1. a free-standing (001) film of 8 cation layers cut from tetragonal (P42/nmc) HfO2, indexed on a 3.6 × 3.6 × 5.2 Å cell, with 2 × (O replaced by 2 F) on each face per 25 Å² cell: r²SCAN+rVV10 (remark: not checked against measurements; it may have no barrier to the lower form; only metastable) effective coordination number (ECoN) of cation layer 1, counted from the surface (average of the two surfaces) 6.5